Computed values

Compound; Space group; System; experimental value; Theory; Remark; Result
La2RhPdGe4; Amm2; (110) surface, 7.7 Å film; -; GGA-PBEsol; -; D(E) averaged from about 0.2 eV below to about 0.2 eV above EF 0.572 states/eV per atom
In4Pd2Rh; #139; -; -; SOGGA; -; D(E) averaged from about 0.4 eV below to about 0.4 eV above EF 0.490 states/eV per atom
BiFeBa2O6; #225; -; -; MACE-MPA-0 (machine-learned potential); not the ground state; "polycrystalline longitudinal sound velocity 5.297 km s⁻¹; transverse sound velocity vt of the polycrystalline aggregate 2.981 km s⁻¹; elastic Debye temperature θD 402.2 K"
UO2F2; -; H_F center in a sheet, 1 in 14; -; BEEF-vdW; -; E_vac − E_CBM 7.0 eV
PtBa2 (11-20) surface; #166; 6.8 Å film; -; GGA-PBEsol; -; surface energy 0.6 J/m2
PtRhScY; #99; Pt_Rh^0 center, 32-atom cell, from the pure elements; -; r²SCAN+SOC; doubtful: it includes the strain energy of another functional's geometry; formation energy E_f -0.6 eV
In2PdIrMg4 (11-20) surface; #187; 11.5 Å film; -; LDA; -; work function φ 4.1 eV
Al5In3P6Sb2; #8; Cu_i^0 center, 48-atom cell, from the pure elements; -; r²SCAN+SOC; doubtful: it includes the strain energy of another functional's geometry; formation energy E_f 1.6 eV
IrW; -; (110) slab, about 8 Å thick, with Pt for the outermost Ir; -; HSE; -; work function φ 4.6 eV
D024 Pt3Zr (0001) surface; -; 16.2 Å film; -; EAM (force field); -; surface energy 1.8 J/m2
CoSb2F12; P-1; sheet, 2 layers; -; rVV10; -; cleavage energy Ecl 0.3 J/m2
CoCu8; I4/mmm; (110) surface, 10.6 Å film; -; GGA-PBEsol; -; "D(E) averaged from about 0.2 eV below to about 0.2 eV above EF 0.751 states/eV per atom; spin polarisation in the vicinity of the Fermi level -51.69 %; largest local magnetic moment (spin contribution) 1.197 μB"
AgRh5La8; #82; Ir_Rh center (site 2 of 2), 1 in 10; -; r²SCAN; -; substitution energy E_sub -0.1 eV
CoPt2Ni3; P-3m1; -; -; r²SCAN+rVV10; doubtful: it includes the strain energy of another functional's geometry; E_form 0.0 eV atom⁻¹
FeN4 (110) surface; #2; 5.3 Å film; -; HSE; -; largest local magnetic moment (spin contribution) 3.138 μB
GaAl4Sb5; I-4m2; (100) surface, 8.7 Å film; Al0.8Ga0.2Sb (alloy, F-43m): band gap = 1.49 eV (300 K, cast ingot, p-type 8.6e17 to 2.8e18 cm-3, optical); TASK; -; theoretical bandgap 1.4 eV
InNi4Zr; #216; Sn_In center, 12.5% Sn; -; GGA-PBEsol; -; D(E) averaged from about 0.4 eV below to about 0.4 eV above EF 0.842 states/eV per atom
Pt2La2Si3Ge; #38; -; -; BEEF-vdW; doubtful: it includes the strain energy of another functional's geometry; mixing energy relative to LaPtSi2 and LaPtGe2 in the Cmcm structure -18.35 meV/atom
Ba2Pd4AuGe3; P-4m2; neutral Pd-on-Ge antisite (4-fold site), 30-atom cell; -; LDA; -; D(E) averaged from about 0.4 eV below to about 0.4 eV above EF 0.507 states/eV per atom
Sn3Pd7Mn2; #139; Mn_Sn^0 center (8-fold site), 24-atom cell, from the pure elements; -; r²SCAN; -; formation energy E_f 0.4 eV
Pt7Ag5; C2/m; (001) surface, 20.6 Å film; -; LDA; doubtful: it includes the strain energy of another functional's geometry; surface energy 1.9 J/m2
CrLaSe3 (010) surface; #62; 5.9 Å film; -; r²SCAN; -; theoretical bandgap 0.2 eV
In5P4Sb (010) surface; #8; 4.2 Å film; -; GGA-PBEsol; -; E_vac − E_CBM 3.6 eV
AlAg2Sc2; #65; -; -; LDA; -; D(E) averaged from about 0.2 eV below to about 0.2 eV above EF 0.889 states/eV per atom
ZnMgSi2P4; #82; Sn_P center, 1 in 16; -; HSE; -; substitution energy E_sub 2.5 eV
fergusonite YNbO4; C2/c; Mn substituting for Nb, 1 in 4; -; GGA-PBEsol; -; "total magnetization of the cell 2 μB; largest local magnetic moment (spin contribution) 1.486 μB"
Nb3Al2C; P4132; (001) surface, 7.1 Å film; -; GGA-PBEsol; -; surface energy 2.8 J/m2
BaSr4Ca8; C2/m; (100) surface, 12.6 Å film; -; HSE; -; work function φ 2.7 eV
Pb2SnS2Te; P-3m1; -; -; HSE; -; theoretical lowest direct band-gap energy E_dir 0.585 eV
CuCo4Ta; #216; Fe_Cu center, 1 in 4; -; LDA; -; "D(E) averaged from about 0.4 eV below to about 0.4 eV above EF 1.382 states/eV per atom; spin polarisation in the vicinity of the Fermi level -43.23 %; total magnetization of the cell 13.45 μB; largest local magnetic moment (spin contribution) 2.680 μB"
FeNb6As2; #189; -; -; GGA-PBEsol; -; minimum optical phonon frequency ω_min at the Γ point (imaginary modes negative) 94.02 cm^-1
Ra2TeF2; #139; -; -; GGA-PBEsol; -; "GH 19.49 GPa; Young's modulus (Voigt–Reuss–Hill average) 50.30 GPa; elastic modulus C11 76.32 GPa; elastic modulus C12 18.96 GPa; elastic modulus C13 27.56 GPa"